compound & symmetry & functional & ratio of absorption cross-section to particle volume for a small sphere suspended in water at wavelengths of 400 to 700 nm [μm²/μm³] & ratio of absorption cross-section to particle volume for a small sphere suspended in water at wavelengths of 700 to 1350 nm [μm²/μm³] \\
\hline
Ba3Lu2O7 & I4/mmm & r2SCAN & 14 & 24 \\
HfAg$_{9}$ & C2/m & r2SCAN & 18 & 4.3 \\
Zr$_{6}$RuBi$_{2}$ & P$\bar{6}$2m & r2SCAN & 14 & 4.9 \\
La$_{3}$Rh$_{2}$Ga$_{3}$ & P$\bar{6}$2m & r2SCAN & 20 & 5.1 \\
HfPtCu & Cmcm & r2SCAN & 19 & 5.6 \\
Mg$_{2}$Cu$_{3}$Ge & R$\bar{3}$m & r2SCAN & 15 & 3.0 \\
NdGa2 & P6/mmm & r2SCAN & 13 & 6.6 \\
Mg$_{4}$Pd$_{5}$Bi & P4/mmm & r2SCAN & 24 & 4.3 \\